C54-TiSi$_2$(311) contact on Si(111) with Ga_Si at the interface, 1.3×10¹⁴ cm⁻² | r2SCAN meta-GGA (remark: an idealized interface; this method failed its lab check) | electron injection barrier at the contact: 0.45 eV | φ$_B$,p: 0.33 eV
interface between Ir(001) and Sr-terminated SrHfO$_3$(010) | r2SCAN+rVV10 with HSE06 band edges | Schottky barrier height for electrons: 2.52 eV
H in an interstitial site at the interface between TiSi(001) and the Si(111) substrate, 1.95×10¹⁴ cm⁻² | r2SCAN meta-GGA (remark: the contact is strongly strained; an idealized interface; this method failed its lab check) | impurity energy at the interface relative to the Si interior: -1.36 eV | interfacial segregation energy relative to bulk TiSi: 0.01 eV | partitioning energy (bulk TiSi minus bulk Si): -1.37 eV
I4/mcm Ta2Si(112) on Fddd TiSi2(010) | r2SCAN+rVV10 | ideal work of separation: 4.46 J m-2 | shortest distance across the interface: 2.31 angstrom | CPD: -0.72 eV
film of crystalline Ta$_3$MoC$_4$ on ZrO$_2$, with 7 O/nm² at the interface | r2SCAN with HSE06 band edges (remark: a learned potential made the glass; doubtful) | Schottky barrier height for holes: 3.959 eV
C15 NdPt$_2$(110)/rhombohedral ZnSnO$_3$(11-20) interface | r2SCAN+rVV10 (remark: this method failed a lab check: work of separation) | ideal work of separation: 2.79 J m-2
YIn$_3$/Ge(001) Schottky contact | r2SCAN meta-GGA | interfacial energy: 0.52 J m-2
Im-3m Fe(111) on P21/m V2O5(001) | r2SCAN+rVV10 | shortest distance across the interface: 1.87 angstrom | interfacial dipole: -3.35 eV
NbB/AlGaN$_2$(0001) Schottky contact | r2SCAN with HSE06 band edges (remark: this method failed its lab check) | Schottky barrier height for electrons: 1.95 eV | Schottky barrier height for holes: 2.23 eV
film of crystalline WZrC$_2$ on Al$_2$O$_3$, with 2 O/nm² at the interface | r2SCAN meta-GGA (remark: a learned potential made the glass; this method failed its lab check) | EWF: 4.791 eV
zinc-blende BeTe(110) on a tetragonal ZnSnP$_2$(110) substrate | r2SCAN+rVV10 with dielectric-dependent hybrid r2SCAN band edges (remark: not checked against measurements) | valence band lineup (BeTe measured from ZnSnP$_2$): -0.01 eV | conduction band lineup (BeTe measured from ZnSnP$_2$): 0.93 eV
trigonal SrZn$_2$As$_2$(0001)/cubic Ge(111) interface | r2SCAN+rVV10 | shortest distance across the interface: 2.46 angstrom
cubic Mo$_3$Ga(110) contact to orthorhombic Ca$_3$GeO(121) | r2SCAN+rVV10 with HSE06 band edges (remark: this method failed a lab check: a barrier's change between two metals on one substrate) | Schottky barrier height for electrons: 0.74 eV | Schottky barrier height for holes: -0.13 eV
AlZn on amorphous ZrO2 | r2SCAN meta-GGA (remark: a learned potential made the glass) | vacuum work function of the electrode cleaved from the insulator: 4.158 eV | unrelaxed interfacial separation energy per unit area: 1.755 J m-2
cubic Nb$_3$Sn(110)/loellingite FeAs$_2$(010) interface | r2SCAN+rVV10 (remark: this method failed a lab check: work of separation) | ideal work of separation: 4.23 J m-2
V on amorphous ZrO2 | r2SCAN with HSE06 band edges (remark: a learned potential made the glass; doubtful) | Schottky barrier height for holes: 4.031 eV
2D heterostructure WSe$_2$/MoSSe | r2SCAN+rVV10 with HSE06 band edges | conduction band lineup (WSe$_2$ measured from MoSSe): 0.122 eV
orthorhombic RuB$_2$(001) contact to hexagonal AlN(11-20) | r2SCAN+rVV10 with HSE06 band edges (remark: this method failed a lab check: a barrier's change between two metals on one substrate) | Schottky barrier height for electrons: 3.06 eV | Schottky barrier height for holes: 2.58 eV
ScCo/ZnS(001) Schottky contact | r2SCAN meta-GGA | interfacial energy: -0.32 J m-2
interface between Cu$_3$Au(111) and Mo$_2$C(110) | r2SCAN+rVV10 | ideal work of separation: 3.27 J m-2 | adhesion work (no more than twice the surface energy of the metal): 3.26 J m-2 | Young's contact angle: 0 degrees | interface distance d$_{int}$: 1.77 angstrom
YPd$_3$/SiGe(001) Schottky contact | r2SCAN with HSE06 band edges (remark: this method failed its lab check) | Schottky barrier height for electrons: 0.64 eV | Schottky barrier height for holes: 0.40 eV
Pm-3m YMg(100) on I41/a CaMoO4(001) | r2SCAN+rVV10 | shortest distance across the interface: 2.17 angstrom | interfacial dipole: -0.94 eV
orthorhombic HfSi(001)/rhombohedral Ge$_4$As$_2$Te$_7$(0001) interface | r2SCAN+rVV10 (remark: this method failed a lab check: work of separation) | ideal work of separation: 1.12 J m-2
TiRe/AlN(0001) Schottky contact | r2SCAN with HSE06 band edges (remark: this method failed its lab check) | Schottky barrier height for electrons: 1.99 eV | Schottky barrier height for holes: 3.62 eV